Crystal & Case & Method & Remark & Result \\
\hline
the reaction Rh(EtCp)(chd)* + O* → Rh(cyclo[CH2CHCHCHCHCH])(EtCp)* + OH* on Rh(111) & chd: 1,3-cyclohexadiene & harmonic transition-state theory on r2SCAN+rVV10//rev-vdW-DF2 & the same calculation in rev-vdW-DF2 missed its lab check on barriers; the slab's lower magnetic state isn't used & log10 of the forward rate constant in s⁻¹ (200 °C, per site at unit coverages) 1.5; log10 of the forward rate constant in s⁻¹ (300 °C, per site at unit coverages) 3.4; log10 of the forward rate constant in s⁻¹ (400 °C, per site at unit coverages) 4.9; log10 of the backward rate constant in s⁻¹ (300 °C, per site at unit coverages) -16.8 \\
reaction Al(CH3)2Cl* → Al(CH3)2* + Cl* on Al-terminated θ-CuAl2(001) precovered with 15.7 Al per nm² & 1.46 nm² cell & harmonic transition-state theory on r2SCAN+rVV10//rev-vdW-DF2 & the same calculation in rev-vdW-DF2 missed its lab check on clean surfaces' barriers; the surface itself rearranges & log10 of the forward rate constant in s⁻¹ (200 °C) 9.6; log10 of the forward rate constant in s⁻¹ (300 °C) 10.3; log10 of the forward rate constant in s⁻¹ (400 °C) 10.7; log10 of the backward rate constant in s⁻¹ (300 °C, per site at unit coverages) 10.4; log10 of the reaction probability per collision from the gas (300 °C) 0.0 \\
dissociation of adsorbed CHOH into adsorbed HCO and H on Mo(321) & - & harmonic transition-state theory on optB88-vdW//rev-vdW-DF2 & the same calculation in rev-vdW-DF2 missed its lab check on barriers & log10 of the forward rate constant in s⁻¹ (200 °C) 9.8; log10 of the forward rate constant in s⁻¹ (300 °C) 10.4; log10 of the forward rate constant in s⁻¹ (400 °C) 10.9; log10 of the backward rate constant in s⁻¹ (300 °C, per site at unit coverages) -4.0 \\
the reaction CpH* → (Cp)* + H* on Al-terminated Al3Ti(110) & - & harmonic transition-state theory on RPBE//rev-vdW-DF2 & - & log10 of the forward rate constant in s⁻¹ (200 °C) 7.1; log10 of the forward rate constant in s⁻¹ (300 °C) 8.3; log10 of the forward rate constant in s⁻¹ (400 °C) 9.2; log10 of the reaction probability per collision from the gas (300 °C) -9.4 \\
the reaction Ir(CH2CHCH2)2* → Ir(CH2CHCH2)(CH2CCH2)* + H* on Ir(211) & - & harmonic transition-state theory on rev-vdW-DF2 & this method missed its lab check on barriers & log10 of the forward rate constant in s⁻¹ (200 °C) 7.7; log10 of the forward rate constant in s⁻¹ (300 °C) 8.7; log10 of the forward rate constant in s⁻¹ (400 °C) 9.3; log10 of the backward rate constant in s⁻¹ (300 °C, per site at unit coverages) 4.2 \\
CCHCHCHC* → CHCHC* + CHC* on Si-terminated TaSi₂(10-12) & - & harmonic transition-state theory on rev-vdW-DF2 & this method missed its lab check on barriers; the surface itself rearranges & log10 of the forward rate constant in s⁻¹ (200 °C) 4.4; log10 of the forward rate constant in s⁻¹ (300 °C) 5.9; log10 of the forward rate constant in s⁻¹ (400 °C) 7.0; log10 of the backward rate constant in s⁻¹ (300 °C, per site at unit coverages) -0.1 \\
Ti(NH₂)(HI)I₂* → Ti(NH₂)I₂* + HI* on N/Ti-terminated TiN(100) & - & harmonic transition-state theory on r2SCAN+rVV10//rev-vdW-DF2 & the same calculation in rev-vdW-DF2 missed its lab check on barriers; a bond is so stretched that an adsorbate may be little more than its pieces; the path may not begin at the reactant's pose & log10 of the forward rate constant in s⁻¹ (200 °C) 10.4; log10 of the forward rate constant in s⁻¹ (300 °C) 10.7; log10 of the forward rate constant in s⁻¹ (400 °C) 11.0 \\
the reaction Ru(PhEt)(chd)* + O* → Ru(PhEt)* + cyclo[CH(O)CH2CH2CHCHCH]* on Ru(10-15) & PhEt: ethylbenzene, chd: 1,3-cyclohexadiene & harmonic transition-state theory on RPBE//rev-vdW-DF2 & a bond is so stretched that an adsorbate may be little more than its pieces; the barrier may be far too high, as the path may not begin at the reactant's lowest pose; the path may not begin at the reactant's pose; DFT didn't follow the whole path & log10 of the forward rate constant in s⁻¹ (200 °C, per site at unit coverages) -23.3; log10 of the forward rate constant in s⁻¹ (300 °C, per site at unit coverages) -17.0; log10 of the forward rate constant in s⁻¹ (400 °C, per site at unit coverages) -12.5 \\
the reaction C2H5* → C2H4* + H* on Si-terminated C49-TiSi2(021) (axes a < c < b) & - & harmonic transition-state theory on r2SCAN+rVV10//rev-vdW-DF2 & the same calculation in rev-vdW-DF2 missed its lab check on barriers & log10 of the forward rate constant in s⁻¹ (200 °C) -4.1; log10 of the forward rate constant in s⁻¹ (300 °C) -1.2; log10 of the forward rate constant in s⁻¹ (400 °C) 0.8; log10 of the backward rate constant in s⁻¹ (300 °C, per site at unit coverages) 0.7 \\
splitting of chemisorbed SiHF into adsorbed SiH and a fluorine adatom on Si-terminated NbSi₂(10-12) & - & harmonic transition-state theory on rev-vdW-DF2 & this method missed its lab check on barriers; the surface itself rearranges & log10 of the forward rate constant in s⁻¹ (200 °C) 5.5; log10 of the forward rate constant in s⁻¹ (300 °C) 6.8; log10 of the forward rate constant in s⁻¹ (400 °C) 7.7; log10 of the backward rate constant in s⁻¹ (300 °C, per site at unit coverages) 6.1 \\
dissociation of cyclo[C(CH₃)CH₂CH₂CH₂CH₂]* into cyclo[C(CH₃)CH₂CH₂CH₂CH]* and H* on the Si-terminated PtSi(011) surface (axes b < a < c) & - & harmonic transition-state theory on r2SCAN+rVV10//rev-vdW-DF2 & the same calculation in rev-vdW-DF2 missed its lab check on barriers & log10 of the forward rate constant in s⁻¹ (200 °C) 1.5; log10 of the forward rate constant in s⁻¹ (300 °C) 3.6; log10 of the forward rate constant in s⁻¹ (400 °C) 5.1; log10 of the backward rate constant in s⁻¹ (300 °C, per site at unit coverages) -1.0 \\
reaction Co(iPr-dad)* → Co(CH3CH(CH3)NCHCNCH(CH3)CH3)* + H* on Co/Si-terminated CoSi(100) & iPr-dad: 1,4-diisopropyl-1,4-diazabutadiene & harmonic transition-state theory on RPBE//rev-vdW-DF2 & the program warned about an electronic state & log10 of the forward rate constant in s⁻¹ (200 °C) 11.7; log10 of the forward rate constant in s⁻¹ (300 °C) 12.0; log10 of the forward rate constant in s⁻¹ (400 °C) 12.2; log10 of the backward rate constant in s⁻¹ (300 °C, per site at unit coverages) 13.1 \\
the reaction SiF2CH3* → CH3* + SiF2* on Ni-terminated δ-Ni2Si(100) (axes b < a < c) & - & harmonic transition-state theory on optB88-vdW//rev-vdW-DF2 & the same calculation in rev-vdW-DF2 missed its lab check on barriers; no saddle was found on the path & log10 of the forward rate constant in s⁻¹ (200 °C) 8.1; log10 of the forward rate constant in s⁻¹ (300 °C) 9.1; log10 of the forward rate constant in s⁻¹ (400 °C) 9.9; log10 of the backward rate constant in s⁻¹ (300 °C, per site at unit coverages) 12.1 \\
reaction C2H2* → 2 CH* on Si-terminated MnP-type RhSi(011) (axes b < a < c) & - & harmonic transition-state theory on optB88-vdW//rev-vdW-DF2 & the same calculation in rev-vdW-DF2 missed its lab check on barriers & log10 of the forward rate constant in s⁻¹ (200 °C) -12.8; log10 of the forward rate constant in s⁻¹ (300 °C) -8.2; log10 of the forward rate constant in s⁻¹ (400 °C) -5.0; log10 of the backward rate constant in s⁻¹ (300 °C, per site at unit coverages) 6.0; log10 of the reaction probability per collision from the gas (300 °C) -7.4 \\
reaction SiCl2OCH(CH2N(CH3)2)(CH3)* → SiClOCH(CH2N(CH3)2)(CH3)* + Cl* on Ni/Si-terminated NiSi(010) (axes b < a < c) & - & harmonic transition-state theory on RPBE//rev-vdW-DF2 & the surface itself rearranges & log10 of the forward rate constant in s⁻¹ (200 °C) 8.1; log10 of the forward rate constant in s⁻¹ (300 °C) 9.0; log10 of the forward rate constant in s⁻¹ (400 °C) 9.7; log10 of the backward rate constant in s⁻¹ (300 °C, per site at unit coverages) 10.0 \\
*Mo(NH)I₃ + *H → *Mo(NH)I₂ + *HI over Mo/N-terminated β-phase Mo₂N(001) & - & harmonic transition-state theory on optB88-vdW//rev-vdW-DF2 & the same calculation in rev-vdW-DF2 missed its lab check on barriers; the program warned about an electronic state; close to its periodic image, so may depend on the cell's size; only an estimate, as no saddle converged & log10 of the forward rate constant in s⁻¹ (200 °C, per site at unit coverages) -12.1; log10 of the forward rate constant in s⁻¹ (300 °C, per site at unit coverages) -7.7; log10 of the forward rate constant in s⁻¹ (400 °C, per site at unit coverages) -4.6; log10 of the backward rate constant in s⁻¹ (300 °C, per site at unit coverages) 6.3 \\
AlI(ad) + H(ad) → Al(ad) + HI(ad) on Al/Rh-terminated RhAl(110) & - & harmonic transition-state theory on rev-vdW-DF2 & this method missed its lab check on barriers; probably too high; only an estimate, as no saddle converged & log10 of the forward rate constant in s⁻¹ (200 °C, per site at unit coverages) -11.1; log10 of the forward rate constant in s⁻¹ (300 °C, per site at unit coverages) -6.6; log10 of the forward rate constant in s⁻¹ (400 °C, per site at unit coverages) -3.5; log10 of the backward rate constant in s⁻¹ (300 °C, per site at unit coverages) 9.1 \\
reaction CoCp2* → Co(cyclo[CCHCHCHCH])(Cp)* + H* on Co(0001) & - & harmonic transition-state theory on rev-vdW-DF2 & this method missed its lab check on barriers; it probably has a faster way to split & log10 of the forward rate constant in s⁻¹ (200 °C) 11.1; log10 of the forward rate constant in s⁻¹ (300 °C) 11.3; log10 of the forward rate constant in s⁻¹ (400 °C) 11.5; log10 of the backward rate constant in s⁻¹ (300 °C, per site at unit coverages) -3.5; log10 of the reaction probability per collision from the gas (300 °C) 0.0 \\
the reaction SiH2F2* → SiHF2* + H* on Si-terminated hexagonal MoSi2(10-11) & - & harmonic transition-state theory on rev-vdW-DF2 & this method missed its lab check on barriers; the saddle is mainly another motion than the bond's breaking & log10 of the forward rate constant in s⁻¹ (200 °C) 8.6; log10 of the forward rate constant in s⁻¹ (300 °C) 9.1; log10 of the forward rate constant in s⁻¹ (400 °C) 9.5; log10 of the reaction probability per collision from the gas (300 °C) -4.0 \\
splitting of chemisorbed SiFI₂ into adsorbed SiFI and an iodine adatom on Si-terminated NiSi₂(111) & - & harmonic transition-state theory on r2SCAN+rVV10//rev-vdW-DF2 & the same calculation in rev-vdW-DF2 missed its lab check on barriers & log10 of the forward rate constant in s⁻¹ (200 °C) 5.0; log10 of the forward rate constant in s⁻¹ (300 °C) 6.4; log10 of the forward rate constant in s⁻¹ (400 °C) 7.3; log10 of the backward rate constant in s⁻¹ (300 °C, per site at unit coverages) 6.1 \\
the reaction CH3C(CH)CH* → CH3C(C)CH* + H* on N-terminated ε-TaN(10-11) & - & harmonic transition-state theory on optB88-vdW//rev-vdW-DF2 & the same calculation in rev-vdW-DF2 missed its lab check on barriers; the barrier may be far too high, as the path may not begin at the reactant's lowest pose & log10 of the forward rate constant in s⁻¹ (200 °C) 3.1; log10 of the forward rate constant in s⁻¹ (300 °C) 4.8; log10 of the forward rate constant in s⁻¹ (400 °C) 6.0; log10 of the backward rate constant in s⁻¹ (300 °C, per site at unit coverages) 3.4 \\
reaction NH* + O* → OH* + N* on W(110) & - & harmonic transition-state theory on rev-vdW-DF2 & this method missed its lab check on barriers & log10 of the forward rate constant in s⁻¹ (200 °C, per site at unit coverages) -3.4; log10 of the forward rate constant in s⁻¹ (300 °C, per site at unit coverages) -0.5; log10 of the forward rate constant in s⁻¹ (400 °C, per site at unit coverages) 1.5; log10 of the backward rate constant in s⁻¹ (300 °C, per site at unit coverages) 8.5 \\
the reaction Al(CH3)2* + TiCl4* → Al(CH3)2Cl* + TiCl3* on Al-terminated γ-TiAl(110) & - & harmonic transition-state theory on RPBE//rev-vdW-DF2 & may include the slab's own magnetism; only an estimate, as no saddle converged & log10 of the forward rate constant in s⁻¹ (200 °C, per site at unit coverages) 7.7; log10 of the forward rate constant in s⁻¹ (300 °C, per site at unit coverages) 8.5; log10 of the forward rate constant in s⁻¹ (400 °C, per site at unit coverages) 9.0; log10 of the backward rate constant in s⁻¹ (300 °C, per site at unit coverages) 8.5 \\
the reaction Si3H8* → SiH3SiH2* + SiH3* on Si-terminated CoSi2(111) precovered with 16.1 Si per nm² & 1.12 nm² cell & harmonic transition-state theory on rev-vdW-DF2 & this method missed its lab check on clean surfaces' barriers & log10 of the forward rate constant in s⁻¹ (200 °C) 2.5; log10 of the forward rate constant in s⁻¹ (300 °C) 4.1; log10 of the forward rate constant in s⁻¹ (400 °C) 5.3; log10 of the backward rate constant in s⁻¹ (300 °C, per site at unit coverages) -6.0; log10 of the reaction probability per collision from the gas (300 °C) -8.4 \\